First-principles data

| Formula | Symmetry | System | Theory | Remark | Result |
|---|---|---|---|---|---|
| Li2MnTa3O8 | R3m | - | DFT (PBE) | - | density of states within about 0.4 eV of the Fermi level 0.288 states/eV per atom; spin polarisation near the Fermi level 6.29 %; largest spin moment on one atom 3.640 μB |
| delta′-NbN | P63/mmc | neutral Nb vacancy, 36-atom cell | DFT-LDA | - | density of states within about 0.4 eV of the Fermi level 0.271 states/eV per atom |
| Ti4Co7Ge6 | Im-3m | Ru-for-Co substitution (6-fold site), 14.3% Ru | DFT (PBEsol) | doubtful: the average over energy may be far from the value at the Fermi level itself, and can even change the other way | density of states within about 0.4 eV of the Fermi level 0.520 states/eV per atom |
| NbW2GeSi5 | Cm | neutral Ge-on-W antisite (next to 2 Ge and 8 Si), 27-atom cell | rev-vdW-DF2 | - | density of states within about 0.4 eV of the Fermi level 0.266 states/eV per atom |